Simulation summary

According to HISS, an indium atom occupying an aluminum lattice site (InAl) in sapphire (alumina) (net spin moment: 1 μB for charge -1, 0 μB for charge -2) (remark: one charge is never the lowest (negative U); such barriers missed their lab check, and real ones can be far lower) has a ΔE_b for electron capture, q = -1 (classical, from potential energy curves along the configuration coordinate) of 0.01 eV and an E_b (Marcus), electron capture, q = -1 of 0.02 eV. At the DD-r²SCAN level, an iron atom occupying a titanium lattice site (FeTi) in rutile titanium dioxide (space group P4₂/mnm, no. 136) (net spin moment: 4 μB for charge 0, 5 μB for charge -1) (remark: depends on the cell's size; from an extrapolated curve; such barriers missed their lab check, and real ones can be far lower) shows a ΔE_b for electron capture, q = 0 (classical, from potential energy curves along the configuration coordinate) of 0.39 eV and an E_b (Marcus), electron capture, q = 0 of 0.56 eV. At the DFT-r2SCAN level, the nitrogen-vacancy pair (NO–VO) in beta-gallium oxide (O sites with 4 Ga ligands, mean bond length 2.01 Å, and 3 Ga ligands, mean bond length 1.87 Å, net spin moment 1 μB when the charge is 0 and 0 μB when it is -1, metastable geometry at charge 0) (remark: one charge is never the lowest (negative U); such barriers missed their lab check, and real ones can be far lower) shows a ΔE_b for electron capture, q = 0 (classical, from potential energy curves along the configuration coordinate) of 0.02 eV and an E_b (Marcus), electron capture, q = 0 of 0.04 eV. At the DFT-r2SCAN level, the zirconium-vacancy pair (ZrSi–VO) in quartz (silica) (space group P3₂21, no. 154) (μ_tot(q = +2) = 0 μB, μ_tot(q = +1) = 1 μB, q = +2 in a metastable atomic configuration) (remark: one charge is never the lowest (negative U); one vibration describes it poorly; such barriers missed their lab check, and real ones can be far lower) shows a classical barrier for hole capture at charge state +1 (configuration-coordinate diagram) of 0.23 eV.